## Rh2PdSn [I4/mmm, #139]
r2SCAN results
formation enthalpy: -0.29 eV atom⁻¹

## HgPu(PO4)2 [C2/m]
r2SCAN results
mean atomic volume: 15.7 Å3/atom

## Hf2Co2Ga [Immm, #71]
r2SCAN results
average Hf Bader charge: 1.44 e
average Co Bader charge: -1.20 e
average Ga Bader charge: -0.48 e

## C4H14F5N2Sc [Ibam, #72]
r2SCAN+rVV10 results
elastic stiffness constant C44: 19.6 GPa
elastic stiffness constant C55: 10.8 GPa
elastic stiffness constant C66: 16.3 GPa